Simulation summary

Calculations on a free-standing (111) film of 5 cation layers cut from cubic P-43m HfO2 (with 4 H2O taken up on each face per 44 Å² cell) with LDA on r²SCAN+rVV10 geometries (remark: not checked against measurements; the film left that phase as it relaxed, and what it became depends on the search; some molecules are loosely bound and turn easily; sensitive to the arrangement of H) yield a magnitude of the difference between its faces' vacuum levels of 0.46 eV.

Calculations on a slab model of the monoclinic Hf0.5Zr0.5O2 (111) surface (P21/c, free-standing, 5 cation layers) (hafnium and zirconium occupying alternate planes, 2 H2O added to each face of the 49 Å² cell) with PBEsol on r²SCAN+rVV10 geometries (remark: not checked against measurements; sensitive to the arrangement of H) yield a magnitude of the difference between its faces' vacuum levels of 0.04 eV.

Calculations on an antipolar Pbca ZrO2 (100) slab in vacuum (6 cation layers) (Miller indices referred to a 10.1 × 5.3 × 5.1 Å cell, 4 H2O adsorbed per 27 Å² surface cell on each side) with r²SCAN on r²SCAN+rVV10 geometries (remark: not checked against measurements; some molecules are loosely bound and turn easily; sensitive to the arrangement of H) yield a magnitude of the difference between its faces' vacuum levels of 0.01 eV.

Calculations on an isolated Al2O3(100) slab of 6 cation layers built from the θ phase (C2/m) (Miller indices referred to a 11.8 × 2.9 × 5.6 Å cell, 2×1 surface cell, 2 HCl adsorbed per 33 Å² cell on each surface) with r²SCAN+rVV10 (remark: not checked against measurements; some molecules are loosely bound and turn easily; sensitive to the arrangement of H) yield a magnitude of the difference between its faces' vacuum levels of 0.00 eV and a change in ionisation energy from the bare film (from the bulk band edge, mean of both faces) of 1.98 eV.

With r²SCAN+rVV10, we obtain for the 8-cation-layer unsupported (100) slab of anatase TiO2 (space group I41/amd) ((2×1) surface cell of 72 Å², 4 HF adsorbed per side) (remark: not checked against measurements; sensitive to the arrangement of H) a magnitude of the difference between its faces' vacuum levels of 0.00 eV and a change in ionisation energy from the bare film (from the bulk band edge, mean of both faces) of 0.62 eV.

Calculations on an isolated MgO(100) slab of 8 cation planes built from the B1 (Fm-3m) phase ((2×2) surface cell of 35 Å², 5 H2O adsorbed per side) with r²SCAN+rVV10 (remark: not checked against measurements; some molecules are loosely bound and turn easily; sensitive to the arrangement of H) yield a magnitude of the difference between its faces' vacuum levels of 0.00 eV and a change in ionisation energy from the bare film (from the bulk band edge, mean of both faces) of -0.89 eV.

With LDA on r²SCAN+rVV10 geometries, we obtain for a free-standing (010) film of 10 cation layers cut from β (C2/m) Ga2O3 (indexed on a 12.2 × 3.0 × 5.8 Å cell, with 2 NH3 taken up on each face per 69 Å² cell) (remark: not checked against measurements; sensitive to the arrangement of H) a magnitude of the difference between its faces' vacuum levels of 0.00 eV.